Q: What does r2SCAN+rVV10 give for the (01-11) facet of MgZn4Te5 [P3m1]?
A: The E_surf is 0.46 J m⁻².

Q: What does r2SCAN give for the (1 1 0) facet of BaTa2O6 (barium metatantalate) [Pbam]?
A: The E_surf is 1.03 J m⁻².

Q: What does r2SCAN+rVV10 give for the (10-13) facet of YPt2Sn [P63/mmc]?
A: The E_surf is 1.56 J m⁻².

Task: estimate the r2SCAN result for the (01-15) surface of Hf2ZnAl3 [R-3m].
Answer: E_surf 2.01 J m⁻²

Task: estimate the r2SCAN+rVV10 result for the (0 0 1) facet of AgCuCdSiS4 [I-4].
Answer: E_surf 0.50 J m⁻²

Q: What does r2SCAN give for the (1 1 -1) facet of ScO2 (scandium dioxide) [C2/m]?
A: The E_surf is 1.02 J m⁻².

Task: estimate the r2SCAN+rVV10 result for the (1 3 0) facet of La2AlGe2 [Immm].
Answer: E_surf 1.05 J m⁻²

Q: What does r2SCAN give for the (1 1 3) facet of CaAg6Ga2 [P4/mmm]?
A: The E_surf is 0.93 J m⁻².

Task: estimate the r2SCAN result for the (0 2 1) facet of Os2Zn2B [Cmcm].
Answer: E_surf 1.54 J m⁻²

Task: estimate the r2SCAN result for the (1 1 2) facet of Ag16PbMg7Ge8O32 [I-4].
Answer: E_surf 0.88 J m⁻²

Task: estimate the r2SCAN result for the (0 1 0) facet of Ag8Hg3FeGe4O16 [Imm2].
Answer: E_surf 0.62 J m⁻²

Q: What does r2SCAN give for the (10-12) facet of CaCd7O8 [P-6m2]?
A: The E_surf is 0.89 J m⁻².

Q: What does r2SCAN give for the (1 3 1) facet of Zr3SbN [Cmcm]?
A: The E_surf is 1.42 J m⁻².

Q: What does r2SCAN give for the (3 3 1) facet of FeN (iron mononitride) [F-43m] (remark: may be polar)?
A: The E_surf is 1.75 J m⁻².

Q: What does r2SCAN+rVV10 give for the (10-10) surface of C14 YOs2 [P63/mmc]?
A: The E_surf is 2.54 J m⁻².

Q: What does r2SCAN give for the (311) surface of Sr2AlSbO6 [Fm-3m]?
A: The E_surf is 1.50 J m⁻².